Computed values

With LDA, we obtain for P_S (next to 3 Mo) in TiMoS4 (P-6m2, #187) (substitution level 1/16) a near-Fermi-level density of states (DOS, window half-width ≈ 0.4 eV) of 0.366 states/eV per atom.
With PBE, we obtain for a neutral Mo vacancy in NbMo (Cmmm) (32-atom cell) a near-Fermi-level density of states (DOS, window half-width ≈ 0.4 eV) of 0.818 states/eV per atom.
Calculations on neutral V_Ga (site 2 of 5) in Au4Ga7Al (Amm2, #38) (24-atom simulation cell) with PBEsol yield a near-Fermi-level density of states (DOS, window half-width ≈ 0.4 eV) of 0.359 states/eV per atom.
With LDA, we obtain for Mo substituting for W in WSnS2Se2 (P3m1) (1 in 4) a near-Fermi-level density of states (DOS, window half-width ≈ 0.4 eV) of 0.248 states/eV per atom.
With PBE, we obtain for Be4TiV (F-43m, #216) a near-Fermi-level density of states (DOS, window half-width ≈ 0.4 eV) of 0.541 states/eV per atom, a degree of spin polarisation around E_F of -40.33 % and a largest on-site spin moment of 1.383 μB.
Calculations on neutral V_Te (site 3 of 3) in Mo2SeTe3 (P21/m, #11) (24-atom simulation cell) with r2SCAN+D3(BJ) yield a near-Fermi-level density of states (DOS, window half-width ≈ 0.4 eV) of 0.347 states/eV per atom.
Calculations on In2NAs (R3m) with PBE yield a near-Fermi-level density of states (DOS, window half-width ≈ 0.4 eV) of 0.176 states/eV per atom.
With LDA, we obtain for W2TiSnS8 (C2/m, #12) a near-Fermi-level density of states (DOS, window half-width ≈ 0.4 eV) of 0.423 states/eV per atom.
With vdW-DF-C09, we obtain for neutral V_O (next to 2 Ti) in Sr2TiTaO6 (P4/mmm, #123) (30-atom simulation cell) a near-Fermi-level density of states (DOS, window half-width ≈ 0.4 eV) of 0.280 states/eV per atom.
Calculations on Ti_Nb in VTaNbC3 (P3m1, #156) (substitution level 1/4) with LDA (remark: doubtful: the cells may differ in a second way, such as a distortion that only some of them made, so their differences needn't come from the stated change) yield a near-Fermi-level density of states (DOS, window half-width ≈ 0.4 eV) of 0.378 states/eV per atom.
With TPSS, we obtain for SnSi7 (Pm, #6) a near-Fermi-level density of states (DOS, window half-width ≈ 0.4 eV) of 0.051 states/eV per atom.
With PBEsol, we obtain for Ni4AgCuIn2 (Pm, #6) a near-Fermi-level density of states (DOS, window half-width ≈ 0.4 eV) of 0.618 states/eV per atom.
With r2SCAN+rVV10, we obtain for Nb substituting for Ta in TaMoS2Se2 (P-6m2) (1 in 4) (remark: doubtful: the cells may differ in a second way, such as a distortion that only some of them made, so their differences needn't come from the stated change) a near-Fermi-level density of states (DOS, window half-width ≈ 0.4 eV) of 0.411 states/eV per atom.
With r2SCAN+D3(BJ), we obtain for TaW2ZrSe8 (Pmm2, #25) a near-Fermi-level density of states (DOS, window half-width ≈ 0.4 eV) of 0.410 states/eV per atom.
With SCAN, we obtain for W_Zr (next to 6 Ge and 4 Si) in ZrTiSi2Ge2 (P2, #3) (substitution level 1/4) a near-Fermi-level density of states (DOS, window half-width ≈ 0.4 eV) of 0.282 states/eV per atom.
Calculations on Mn_W in WMoN2 (P63/mmc, #194) (substitution level 1/8) with PBE yield a near-Fermi-level density of states (DOS, window half-width ≈ 0.4 eV) of 0.417 states/eV per atom, a degree of spin polarisation around E_F of 0.97 %, a total spin magnetic moment of the cell of 2.63 μB and a largest on-site spin moment of 2.841 μB.